Calculated properties

Cd2 Mg1 Te7 Zn4 [R3m, #160], neutral Mg self-interstitial (Mg_i), 42-atom cell, from the pure elements | SOGGA (remark: doubtful: it includes the strain energy of another functional's geometry) | E_f 0.79 eV
Cr2 N5 Ti1 W2 [P3m1, #156] | DFT-HSE06 | electronic DOS in a window of about ±0.4 eV centered on the Fermi energy 0.514 states/eV per atom
Pt1 Ti2, (100) slab, about 8 Å thick, with Ag for the outermost Pt | DFT-HSE06 | electronic DOS in a window of about ±0.2 eV centered on the Fermi energy 0.762 states/eV per atom
Ag1 Pd5 Si1 [P4/mmm, #123], Pt substitutional on Pd (Pt_Pd) (12-fold site), 1 in 20 | DFT-r2SCAN | substitutional energy 0.19 eV
Nb3 S4 [P63/m, #176], Te substitutional on S (Te_S) (6-fold site), 1 in 16 | BEEF-vdW | electronic DOS in a window of about ±0.4 eV centered on the Fermi energy 0.469 states/eV per atom
Ge1 Pt7 [Fm-3m, #225], neutral Ge on the Pt site (Ge_Pt) (next to 12 Pt), 32-atom cell, Pt-rich | DFT-HSE06 (remark: doubtful: it includes the strain energy of another functional's geometry) | E_f 0.58 eV
Nb3AsSe3 [P63/m], Sn substituting for As, 1 in 4 | DFT-PBEsol | electronic DOS in a window of about ±0.4 eV centered on the Fermi energy 0.439 states/eV per atom
La2Ir4Ge3Si [C222], Al substituting for Ge (4-fold site), 1 in 9 | vdW-DF-cx | electronic DOS in a window of about ±0.4 eV centered on the Fermi energy 0.550 states/eV per atom
Bi3 Sb1 Y4 [P2/c, #13], Te substitutional on Bi (Te_Bi) (site 3 of 3), 16.7% Te | HSE12s | electronic DOS in a window of about ±0.4 eV centered on the Fermi energy 0.175 states/eV per atom
MgRhZn [I4/mmm] | DFT (LDA) (remark: doubtful: it includes the strain energy of another functional's geometry) | formation energy from the elements -0.31 eV/atom
Cl2 Cs1 [C2/m, #12], (010)-oriented surface, 7.1 Å film | DFT-PBEsol | mean distance to the closest neighbouring atom 2.660 Å | vertical distance between the film's topmost and bottommost nuclei 4.500 Å | shortest interatomic distance d_min 2.123 Å
Pt3Pd3Zn [P63/m] | DFT-PBEsol | electronic DOS in a window of about ±0.4 eV centered on the Fermi energy 1.251 states/eV per atom
orthorhombic CaZrO3 [Pnma], Ru substituting for Zr, 1 in 8 | DD-r2SCANH | theoretical width of the largest electronic gap close to E_F 3.223 eV | theoretical E_gap (HOMO-LUMO) 3.223 eV | total spin moment m_s of the cell 2 μB | highest spin moment of any atom 1.361 μB
Ruddlesden–Popper Ba3Sn2O7, vanadium substitutional on Sn, 1 in 4 | N12-SX (remark: doubtful) | theoretical width of the largest electronic gap close to E_F 3.046 eV
In2 Pd1 Rh1 [P4/mmm, #123], neutral C interstitial defect (C_i), 32-atom cell | MS-PBEl | electronic DOS in a window of about ±0.4 eV centered on the Fermi energy 0.393 states/eV per atom
Ti4InGeC2 [P-6m2], neutral In vacancy, 32-atom cell | vdW-DF-C09 | electronic DOS in a window of about ±0.4 eV centered on the Fermi energy 0.523 states/eV per atom
AsSb2P3 [Cm] | r2SCAN+D3(BJ) | average bond length from P to its 3 closest atoms 2.372 Å | average bond length from Sb to its 3 closest atoms 2.604 Å
Ag1 Zn4 [C2/m, #12] | DFT-HSE06 | electronic DOS in a window of about ±0.2 eV centered on the Fermi energy 0.221 states/eV per atom
Al1 S3 Y4 [Cmmm, #65], neutral Al vacancy (V_Al), 32-atom cell | HISS | electronic DOS in a window of about ±0.4 eV centered on the Fermi energy 0.324 states/eV per atom
Al16 Rh7 Ti6 [Fm-3m, #225], Pt substitutional on Rh (Pt_Rh) (site 1 of 2), 1 in 7 | DFT-HSE06 (remark: doubtful: it includes the strain energy of another functional's geometry) | substitutional energy -0.41 eV
orthorhombic SrSnO3 [Pnma], S substituting for O (5-fold site), 1 in 24 | DFT-HSE06 | unit-cell parameter a 5.809 Å | lattice parameter b 8.081 Å | c 5.792 Å | mean dopant-site bond length (CN = 2) 2.346 Å | relative variation of the volume per atom 3.060 %
KMnCl3 [I4/mcm], neutral K vacancy, 30-atom cell, from the pure elements | DFT-PBEsol | E_f 4.00 eV
Cd1 Ga2 Pd2 [P-3m1, #164] | DFT-r2SCAN | average volume per atom 17.6 Å³/atom
WSe2 [P-6m2], neutral W vacancy (site 1 of 3), 36-atom cell, Se-rich | DFT-r2SCAN (remark: doubtful: it includes the strain energy of another functional's geometry) | E_f 3.15 eV
Mg1 Ni8 Zr3 [Cm, #8], neutral Zr vacancy (V_Zr) (next to 3 Mg, 12 Ni and 1 Zr), 36-atom cell, from the pure elements | DFT (LDA) (remark: doubtful: it includes the strain energy of another functional's geometry) | E_f 2.09 eV
Al6 As5 Sb1 [Pmm2, #25], neutral Sb self-interstitial (Sb_i), 48-atom cell, from the pure elements | DFT-HSE06 (remark: doubtful: it includes the strain energy of another functional's geometry) | E_f 4.26 eV
ordered BiI0.5Br2.5 [P1, #1] | HSE06+D3(BJ) | theoretical band gap E_g 3.40 eV
Be1 Mg1 P4 Sn2 [I-4, #82] | SevenNet-0 (machine-learned potential) | average volume per atom 22.7 Å³/atom
Hf4Mn2Ir4NiPtAl4 [I-42m] | DFT-r2SCAN | formation energy from the elements -0.82 eV/atom
Ce2 Si7 [Cmmm, #65] | MACE-MPA-0 (machine-learned potential) | average volume per atom 17.5 Å³/atom
As2 Ni1 Rb2 [Cmcm, #63], (100)-oriented surface, 6.8 Å film | DFT-r2SCAN | electron affinity χ 1.10 eV
Sr3Zr2RuO9 [P4/mmm], Y substituting for Sr (site 1 of 2), 1 in 6 | r2SCAN+D3(BJ)-ATM | electronic DOS in a window of about ±0.4 eV centered on the Fermi energy 0.120 states/eV per atom | spin polarisation near the Fermi level -82.53 % | highest spin moment of any atom 1.013 μB